| formula | system | method | remark | result |
|---|---|---|---|---|
| gaseous PCl3 | name: phosphorus trichloride | CCSD(T)//ωB97X-D3(BJ) | not checked against measurements | adiabatic IE 9.79 eV; EA (adiabatic) 1.27 eV; vertical detachment energy (VDE) of the anion 3.76 eV |
| gaseous NiOF | name: fluorooxonickel | ωB97M-V//ωB97X-D3(BJ) | not checked against measurements; unsure, as CCSD(T) disagrees; the double hybrid and the other functionals disagree; a ground state's spin is unsure | adiabatic IE 11.46 eV |
| gaseous IrF5 | name: iridium pentafluoride | CCSD(T)//ωB97X-D3(BJ) | not checked against measurements; includes a large, rough spin-orbit shift | adiabatic IE 12.18 eV |
| gaseous AlCl2(NMe2) | name: dichloro(dimethylamido)aluminium | PBE0-D3(BJ)//ωB97X-D3(BJ) | not checked against measurements | adiabatic IE 8.28 eV; EA (adiabatic) 0.79 eV; vertical detachment energy (VDE) of the anion 1.84 eV |
| gaseous TiHCl2 | name: dichlorohydridotitanium | CCSD(T)//ωB97X-D3(BJ) | not checked against measurements; a ground state's spin is unsure | adiabatic IE 8.56 eV |
| gaseous Fe(CO)3(N2) | name: tricarbonyl(dinitrogen)iron | B2GP-PLYP-D3(BJ)//ωB97X-D3(BJ) | not checked against measurements; spin-contaminated; a ground state's spin is unsure | adiabatic IE 6.93 eV |
| gaseous BH2Br | name: bromoborane | r²SCAN-D4//ωB97X-D3(BJ) | - | adiabatic IE 10.57 eV |
| gaseous CH3CHF | name: 1-fluoroethyl radical | ωB97M-V//ωB97X-D3(BJ) | - | adiabatic IE 7.76 eV; EA (adiabatic) 0.09 eV |